* P212121 BaSiO3(001) on P42/mnm SnO2(101): r²SCAN+rVV10 ideal work of separation 1.58 J/m^2, shortest interatomic distance across the interface 2.09 Å, interface dipole barrier -2.83 eV
* gadolinium scandate (100) (Pnma)/germanium(110) (Fd-3m), lattice match 2: r²SCAN+rVV10 ideal work of separation 1.38 J/m^2, shortest interatomic distance across the interface 1.91 Å, interface dipole barrier -1.38 eV